Computed values

Crystal	Symmetry	Functional	Volume [Å³/atom]
triclinic C2INO	P-1	r2SCAN+D3(BJ)-ATM	21.5